With LAK on r2SCAN geometries, we obtain for an In atom (bonded to 6 O; 3.29 Å from the defect) at interstitial H (charge +1; as a hydroxyl; nearest metals Zn at 2.4 Å, Zn at 2.5 Å, In at 2.6 Å, Ga at 2.9 Å and In at 3.0 Å) in a-InGaZnO₄ model prepared by cooling at 3 K/ps (remark: such values missed their lab check, which had only other elements; a learned potential made the glass; includes a lasting rearrangement of the glass) a quadrupole coupling C_Q of ¹¹⁵In of 128 MHz.